{"formula": "IrPS", "sg": "P213, cubic", "xc": "HSE06", "computed bandgap [eV]": 2.68}
{"formula": "Li18Ta17ReO36", "sg": "Cm", "xc": "r2SCAN", "net magnetic moment μ [μB/atom]": 0.00}
{"formula": "Ti2Ta3Mo4", "sg": "I4/mmm", "case": "(105) surface", "xc": "r2SCAN", "surface energy γ [J m-2]": 2.65}
{"formula": "Cu2InBSe4", "sg": "I-42m", "xc": "HSE06", "computed min. direct gap [eV]": 0.81, "computed band gap including spin-orbit coupling [eV]": 0.73}
{"formula": "KAgO", "sg": "I4/mmm", "xc": "r2SCAN+U", "density ρ [g/cm3]": 4.11, "experiment": "KAgO (tetragonal, I-4): density 4.01 g/cm³ (directly measured density)"}
{"formula": "Zr4NbC5", "sg": "R-3m, rhombohedral", "xc": "r2SCAN", "density ρ [g/cm3]": 6.79, "decomposition energy (negative if stable) [meV atom⁻¹]": 9, "cohesive energy [eV/atom]": 7.66, "density of states at the Fermi level [per eV per atom]": 0.24}
{"formula": "Tc3Fe2Si3", "sg": "P63/mcm, hexagonal", "case": "(10-10) facet", "xc": "r2SCAN", "work function φ [eV]": 4.82}
{"formula": "tetradymite Bi14Te13S8", "case": "(0001) facet", "xc": "r2SCAN+rVV10", "depth of the conduction band minimum below the vacuum level in semilocal DFT [eV]": 4.55, "semilocal ionisation potential IP = E_vac − E_V [eV]": 4.97}
{"formula": "Ba2PtO3", "sg": "Immm, orthorhombic", "xc": "r2SCAN", "ΔH_f [eV/atom]": -2.18}
{"formula": "Ba2AuBi", "sg": "Fm-3m, cubic", "xc": "r2SCAN", "atomic volume [Å^3/atom]": 36.4}
{"formula": "potassium metaborate", "sg": "R-3c, rhombohedral", "case": "(01-12) facet", "xc": "HSE06, as a correction to r2SCAN+rVV10", "remark": "about 1.4 eV more on a face of like energy", "ionisation energy calculated with HSE06 [eV]": 5.36, "HSE06 electron affinity [eV]": -0.78}
{"formula": "La4PtO8", "sg": "Cmmm", "case": "(131) surface", "xc": "r2SCAN+U+rVV10", "surface energy γ [J m-2]": 0.96}
{"formula": "Zn24InGa23O24N24", "sg": "Cm, monoclinic", "xc": "r2SCAN", "atomic volume [Å^3/atom]": 11.8}
{"formula": "ZnInAlO4", "sg": "Cmcm, orthorhombic", "xc": "r2SCAN", "density ρ [g/cm3]": 5.59, "decomposition energy (negative if stable) [meV atom⁻¹]": 92, "cohesive energy [eV/atom]": 4.94}
{"formula": "Nb5Se2", "sg": "I4/mmm, tetragonal", "xc": "r2SCAN+D4", "elongation of the equilibrium morphology": 1, "degree of flatness of the equilibrium particle shape": 7.13, "percentage area of the main crystallographic form in the equilibrium habit [%]": 79, "weighted surface energy γ̄ (Wulff shape) [J m-2]": 0.49, "formation energy of a 5-nanometer particle [eV/atom]": -0.398, "sphericity of the equilibrium crystal shape": 0.53}
{"formula": "TlLuTe2", "sg": "R-3m, rhombohedral", "xc": "r2SCAN", "atomic volume [Å^3/atom]": 33.8}
{"formula": "rock-salt TaC", "sg": "Fm-3m", "xc": "r2SCAN", "ΔH_f [eV/atom]": -0.68, "experiment": "formation enthalpy -144 kJ/mol"}
{"formula": "TiCo2Al5", "sg": "I4/mmm, tetragonal", "xc": "r2SCAN", "shear elastic modulus [GPa]": 100}
{"formula": "Dy5Hf3N8", "sg": "R-3m", "xc": "r2SCAN", "elongation of the equilibrium morphology": 1.01, "degree of flatness of the equilibrium particle shape": 1, "percentage area of the main crystallographic form in the equilibrium habit [%]": 100, "weighted surface energy γ̄ (Wulff shape) [J m-2]": 1.38, "formation energy of a 5-nanometer particle [eV/atom]": -1.837, "sphericity of the equilibrium crystal shape": 0.81}
{"formula": "Pd2AuGa", "sg": "P4/mmm, tetragonal", "xc": "r2SCAN+rVV10", "shear elastic modulus [GPa]": 47, "Young's modulus [GPa]": 130}
{"formula": "Gd2NBr2", "sg": "P-3m1, trigonal", "xc": "r2SCAN+rVV10", "remark": "the magnetic order is undecided", "net magnetic moment μ [μB/atom]": 0.00}
{"formula": "ordered Ta0.5Nb1.5Ni", "sg": "Fmm2, orthorhombic", "xc": "r2SCAN", "ΔH_f [eV/atom]": -0.19}
{"formula": "BaOsGa3", "sg": "Pm-3m", "case": "(110) surface", "xc": "r2SCAN", "surface energy γ [J m-2]": 1.06}
{"formula": "B19 TiPt", "sg": "Pmma, orthorhombic", "xc": "r2SCAN", "remark": "the magnetic order is undecided", "net magnetic moment μ [μB/atom]": 0.00}
{"formula": "HfOsAs", "sg": "F-43m, cubic", "xc": "r2SCAN", "shear elastic modulus [GPa]": 56, "Young's modulus [GPa]": 152}
{"formula": "Hf2ZrIrN", "sg": "Cmcm", "xc": "r2SCAN, harmonic", "lowest optical phonon frequency ω_opt(Γ) in r2SCAN (< 0 if imaginary) [cm-1]": 78, "highest optical phonon frequency at the Gamma point calculated with r2SCAN without LO/TO splitting [cm-1]": 500, "lowest cell-doubling phonon frequency (r2SCAN, negative if imaginary) [cm-1]": 39, "most negative vibrational frequency with the r2SCAN meta-GGA (0 if all frequencies are real) [cm-1]": 0, "highest lattice vibrational frequency from the r2SCAN meta-GGA [cm-1]": 512, "phonon DOS centroid (r2SCAN) [cm-1]": 204}
{"formula": "copper zinc silicon sulfide", "sg": "Pmn21, orthorhombic", "xc": "r2SCAN+rVV10", "net magnetic moment μ [μB/atom]": 0.00}
{"formula": "InHf3N2", "sg": "P63/mmc", "case": "neutral N vacancy", "xc": "r2SCAN", "neutral vacancy formation energy E_f for the highest-electronegativity element [eV]": 3.73, "ΔM_tot per vacancy [μB]": 0.00}
{"formula": "NaSi", "sg": "C2/c", "xc": "G0W0@r2SCAN, before the exciton", "computed fundamental gap from G0W0 without electron–hole interaction [eV]": 2.05}
{"formula": "K2CuAsSe4", "sg": "Fddd, orthorhombic", "case": "(011) facet", "xc": "r2SCAN", "surface energy γ [J m-2]": 0.15}
{"formula": "La3BiSe6", "sg": "Pnnm, orthorhombic", "xc": "r2SCANh", "ΔH_f [eV/atom]": -1.91}
{"formula": "Cs2AsTe3", "sg": "P21/c, monoclinic", "case": "(011) facet", "xc": "r2SCAN+rVV10", "surface energy γ [J m-2]": 0.26}